splitting of the SiF2-Si bond by F⁻ at a (100)-type edge atom of a water-solvated ten-atom silicon cage with dangling bonds saturated by hydrogen, 3 further explicit waters, etchant at 1 mol/L, associative path by LC-ωPBE-D3(BJ)/SMD//B3LYP-D4 (remark: this method missed its lab check; the change with temperature is unreliable) => log10 of the per-bond transition state theory rate in s⁻¹ at 80 °C in 1 M etchant 1.2
ferroelectric orthorhombic hafnium oxide, Si atom occupying a Hf lattice site by HSE06 (remark: this charge state isn't settled) => minimum Si–O interatomic distance in charge state -1 1.68 Å, Δr(Si) from the lattice site, q = -1 0.59 Å, minimum Si–O interatomic distance in charge state -2 1.75 Å, Δr(Si) from the lattice site, q = -2 0.49 Å
gas-phase reaction Rh(hfac)(C2H4)2 → Rh(C2H4)2 + hfac, hfac: hexafluoroacetylacetonato by ωB97M-V//PBE0-D3(BJ) (remark: not checked against measurements; unsure, as CCSD(T) disagrees) => reaction enthalpy for bond cleavage at 298 K 386.8 kJ/mol, G(products) − G(reactants) at 298 K and 1 bar 319 kJ/mol, G(products) − G(reactants) at 500 K and 1 bar 271 kJ/mol, G(products) − G(reactants) at 700 K and 1 bar 224 kJ/mol
wurtzite AlN with La on 25% of the cation sites, with the dopants filling adjacent basal planes in turn, stress-free, Al36La12N48 cell by r2SCAN+rVV10 => average QTAIM atomic charge of La 1.61 e, average QTAIM atomic charge of Al 2.49 e, average QTAIM atomic charge of N -2.27 e
amorphous 1:3:2 indium-gallium-zinc oxide, O atom (bonded to 1 Ga and 3 Zn at 1.85 to 2.16 Å), defect-free, quenched sample 1 by LAK on r2SCAN geometries (remark: such values missed their lab check; a learned potential made the glass) => nuclear quadrupole coupling constant C_Q of ¹⁷O -2.27 MHz
single Ru atom on freestanding 1H-NbS2 monolayer with one S vacancy in the top S layer, where it lands from above by rev-vdW-DF2 (remark: the same calculation in r2SCAN+rVV10 missed its lab check) => z − z_mid, with z_mid the mid-plane of the sheet 1.65 Å
a free-standing (101) film of 6 cation layers cut from rutile (P42/mnm) SnO2, with 1 × (O replaced by 2 F) on each face per 27 Å² cell by r2SCAN+rVV10 (remark: not checked against measurements) => average bond length of surface F bonded to 1 cation 1.91 Å, mean Bader charge on surface fluorine atoms coordinated to 1 cation -0.70 e, ⟨d_M–F⟩ for surface μ_2-F 2.06 Å, average Bader charge of 2-fold coordinated surface F -0.74 e, ⟨d_M–O⟩ for surface μ_2-O 1.97 Å, average Bader charge of 2-fold coordinated surface O -1.19 e
amorphous In-Ga oxide (In:Ga = 1:5), O atom (neighbours Ga at 1.80 Å (which has 4 O), Ga at 1.91 Å (6 O), Ga at 1.94 Å (6 O)), defect-free, quenched sample 2 by LAK ΔSCF on r2SCAN geometries (remark: not checked against measurements; a learned potential made the glass) => XPS chemical shift ΔE_b of the O 1s level relative to its mean in the defect-free film -0.37 eV
0°-aligned MoS2 bilayer undergoing interlayer slip from AbA-BcB to AbA-CaC stacking, at -1% biaxial strain, sites lettered from the bottom, anions in capitals by LDA (remark: not checked against measurements; the LDA lacks long-range dispersion) => energy per unit area required to separate the layers 12.60 meV Å⁻²
a Ge dangling bond (backed by three Ge) with N in place of the Ge near the interface of Al2O3 on Ge(001), 0.3 Å into the Ge from interface 1, the upper (001) face of Ge against Al2O3 by HISS (remark: one site in one model; the defect moves or rebonds away from this site; the same calculation in HSE06 missed its lab check) => E(+2/0) − E_V, with E_V of Ge 0.03 eV
amorphous Al2O3 with 7.2 F per nm², Cl atom (bonded to Al, and to Al of the surface) of intact adsorbed AlMe2Cl, coverage 0.90 per nm² by r2SCAN+rVV10 (remark: one small patch, and a learned potential made the glass; the surface is metastable, as it has a lower form; a bond of the surface opens) => Cl-Al bond distance 2.34 Å, length of the Cl-Al bond to the substrate 2.30 Å, z coordinate relative to the highest non-hydrogen atom of the slab without adsorbate 0.6 Å
Ag grain boundary diffusion along the Σ9 (221)[1-10] symmetric tilt boundary in fcc Au by RPBE (remark: the same calculation in r2SCAN missed its lab check) => vacancy-mediated migration barrier of substitutional Ag on Au sites along [1-10], as an Ag–vacancy pair 0.46 eV, vacancy-mediated migration barrier of substitutional Ag on Au sites along [11-4], as an Ag–vacancy pair 0.55 eV, energy barrier for Ag interstitial or interstitialcy migration along [11-4] 0.47 eV